First-principles data

crystal & case & theory & remark & result \\
\hline
low-density amorphous structure of InGaZnO4 at 5.53 grams per cubic centimetre & O atom (bonded to 1 In and 2 Ga; 2.83 Å from the defect) at interstitial H (charge -1; as H on metal; nearest metals In at 2.0 Å, In at 2.0 Å, Zn at 2.4 Å, Zn at 2.9 Å and In at 3.1 Å) & HSE06 on r2SCAN geometries & such values missed their lab check; a learned potential made the glass; usually not the lowest form at this charge & ¹⁷O quadrupolar coupling constant C_Q 5.99 MHz \\
gas-phase CO⁺ formation via e⁻ + NbCl5(CO) → NbCl5 + CO⁺ + 2e⁻ & - & PBE0-D3(BJ)//ωB97X-D3(BJ) & not checked against measurements & thermodynamic threshold energy at 0 K 14.36 eV \\
Cu2O(100) slab with 5.6 bridge-bonded OH per nm² (native Cu oxide model) & reaction [C6H6N]* + HfCl4 → Cl* + [C6H6N]HfCl3 at a full inhibitor layer of aniline (bound by aniline + OH* → C6H6N* + H2O; 4.2 per nm²), 1.43 nm² supercell, gas pressure 10 Pa & transition-state theory on HSE06-D3(BJ)//r2SCAN+rVV10 & not checked against measurements; from a constrained structure, not a true saddle; in the adsorbed product the ligand only bridges to the surface; with estimated vibrations & log10 of the net rate per site in s⁻¹ at 150 °C, for this reaction in the absence of competing ones -12.7; log10 of the net rate per site in s⁻¹ at 250 °C, for this reaction in the absence of competing ones -10.3; log10 of the net rate per site in s⁻¹ at 350 °C, for this reaction in the absence of competing ones -8.7 \\
AlN (wurtzite), Ca content 16.7% and Zr content 16.7% of cation sites & (0001) layer biaxially strained by -3%, one Al32Ca8Zr8N48 quasirandom cell, no configurational averaging & r2SCAN+rVV10 & this method missed its lab check & ordinary component of the high-frequency dielectric tensor, E ⊥ c 5.13; high-frequency relative permittivity ε∞ along c 5.28 \\